DFT results

Crystal; Symmetry; Case; Functional; Remark; Result
SrAu2Ag2; I4/mmm; (100) face, t_film = 8.3 Å; rev-vdW-DF2; doubtful: it includes the strain energy of another functional's geometry; surface formation energy 0.98 J/m^2
Y4BiTe3; Cmmm; -; SOGGA11; -; electronic DOS in a window of about ±0.4 eV centered on the Fermi energy 0.506 states/eV per atom
SrRu2O6; P-31m; Cl_O center, 1 out of 18; r²SCAN; doubtful: the cells may differ in a second way, such as a distortion that only some of them made, so their differences needn't come from the stated change; substitution energy E_sub -0.81 eV
Hf2IrAl3; P6_3/mmc; Pt_Ir center, 1 out of 6; PBEsol; -; substitution energy E_sub -0.32 eV